At the PBEsol on r2SCAN+rVV10 geometries level, rutile TiO2 with 1 Sc for Ti and 1 Sb for Ti in 16 formula units (lowest arrangement found, stress-free, space group Fmm2, the ideal rutile cell's axes a ≤ b) (remark: not checked against measurements; its symmetry isn't settled) shows a mean Born effective charge of Sc along a of 4.19 e, a mean Born effective charge of Sc along b of 4.19 e, a mean Born effective charge of Sc along c of 5.09 e, a mean Born effective charge of O along a of -2.99 e, a mean Born effective charge of O along b of -2.99 e and a mean Born effective charge of O along c of -3.58 e.